r2SCAN meta-GGA gives an O atom (bonded to 4 In; 3.99 Å from the defect) at interstitial H (charge +1; as a hydroxyl; nearest metals Zn at 2.4 Å, In at 2.6 Å, Zn at 2.7 Å, In at 2.7 Å and In at 2.8 Å) in amorphous indium zinc oxide with an atomic In:Zn ratio of 5:1 (remark: such values missed their lab check; a learned potential made the glass; the sign means little, as η is near 1) an oxygen-17 quadrupolar coupling C_Q of 1.72 MHz and an electric field gradient asymmetry parameter of 0.99. HSE06 hybrid DFT predicts that the (Si$_\text{C}$ + Al$_\text{Si}$) complex in 4H-silicon carbide (in its lowest form at each charge) (remark: the pair may not be bound; not checked against measurements) has a Fermi level above E$_{V}$ at which the stable charge state changes between 0 and -1, for a hydrostatic volume change of -1.5% of 1.502 eV, a Fermi level above E$_{V}$ at which the stable charge state changes between 0 and -1, for a hydrostatic volume change of +1.5% of 1.432 eV, a Fermi level above E$_{V}$ at which the stable charge state changes between 0 and -1, with -2% biaxial strain in the (001) plane of 1.259 eV, a Fermi level above E$_{V}$ at which the stable charge state changes between 0 and -1, with +2% biaxial strain in the (001) plane of 1.469 eV, a defect level E(0/-1) − E$_{v}$, uniaxially stressed along [100] to -1% strain of 1.375 eV and a defect level E(0/-1) − E$_{v}$, uniaxially stressed along [100] to +1% strain of 1.450 eV. r2SCAN+rVV10 with HSE06 band edges gives B$_\text{Mo}$ in hexagonal molybdenum ditelluride (remark: a charge may not be stable; a lower state may be missing; this method missed its lab check) a transition level ε(-/2-) measured from the VBM of 0.96 eV and a transition level ε(-/2-) measured down from the CBM of 0.23 eV. LDA on r2SCAN+rVV10 geometries predicts that wurtzite ZnO with In replacing Zn at the 180° domain wall on (21$\bar{3}$0) (an IDB* with a kink every 2½ cells, whose step moves those kinks, charge +1, one defect per 89 Å² of wall) (remark: not checked against measurements; uncorrected for its images' field, which can attract the wall) has a binding energy of the defect to the domain wall, positive for attraction of 0.029 eV and an absolute energy difference between the two domains of 0.001 eV. r2SCAN+rVV10//rev-vdW-DF2 predicts that Hf(HCl)(NH$_{2}$)Cl adsorbed on the Hf/N-terminated HfN(100) surface (remark: the same calculation in rev-vdW-DF2 missed its lab check; some starts fell apart, so it may be short-lived) has a ΔE$_{form}$ (ref. Hf(s), HCl(g), NH$_{3}$(g), H$_{2}$(g)) of -4.22 eV. DD-r2SCAN gives the (H$_\text{i}$ + C$_\text{O}$) complex in HfZrO$_{4}$ (HZO) (Pc) (on the O site with 2 Hf + 2 Zr neighbours at a mean 2.19 Å, net spin 1 μB at charge -2 and 0 μB at charge -3, in a metastable form at charge -2) (remark: one charge is never the lowest (negative U); such values missed their lab check) a vertical PL energy, conduction band electron captured by the defect at q = -2 of 1.92 eV and a vertical absorption energy for exciting an electron from the defect at charge -3 to the conduction band of 3.91 eV. DD-RSH-CAM predicts that Pb$_\text{In}$ in tetragonal InAlP$_{2}$ (P$\bar{4}$m2) has a nearest-neighbor Pb-P distance (charge state -1) of 2.74 Å and a displacement of Pb from the lattice site in charge state -1 of 0.03 Å. r2SCAN meta-GGA gives an O atom (bonded to 3 In and 1 Ga; to 2 In and 1 Ga without the defect; 3.25 Å from the defect) at an O vacancy holding one H (charge -1; as H on metal; the missing O was bonded to 2 In and 1 Ga; nearest metals Ga at 1.6 Å, In at 1.9 Å, In at 2.4 Å, In at 3.1 Å and Ga at 3.1 Å) in amorphous indium gallium oxide with an atomic In:Ga ratio of 2:1 (remark: not checked against measurements; a learned potential made the glass; metals trap two of the electrons, and in HSE06 such forms are almost never as stable as charge +1; without the cell's charged background, about 0.2 eV higher per unit of positive charge; with the core hole its sign may differ) an initial-state O 1s core-level binding energy shift relative to the O average in the defect-free film of -0.34 eV and an O 1s binding energy shift in the initial-state approximation, relative to the same atom without the defect of 0.07 eV.